{"formula": "an O vacancy near the interface of amorphous Hf0.5Zr0.5O2 on amorphous SiO2", "case": "1.2 Å into the amorphous Hf0.5Zr0.5O2 from interface 1", "xc": "DFT-r2SCAN", "remark": "one site in one model; a metastable level in HSE06; a nearby site is lower; a lower state of another sort isn't counted; a lower structure may be missing; the same calculation in HSE06 missed its lab check", "transition level above valence band of amorphous Hf0.5Zr0.5O2 (+2/+1) [eV]": 3.22}